## near-interface H interstitial in the o-HfO2(100)/a-SiO2 stack, on the a-SiO2 side, 1.9 Å from interface 1, bonds: 1 O at charge +1, 1 Si at charge -1
r2SCAN meta-GGA results
remark: one site in one model; shallow levels aren't counted; its depth differs with its charge
favoured charge state with the Fermi level at the valence band edge of orthorhombic HfO2: 1 e
stable charge q for EF at the CBM of orthorhombic HfO2: -1 e